Simulation summary

DFT (LDA) gives rhombohedral BaB2GeO6 [R-3] a theoretical E_gap of 4.12 eV.
DFT (LDA) gives cubic HfWZn4 [F-43m] a theoretical E_gap of 0.00 eV.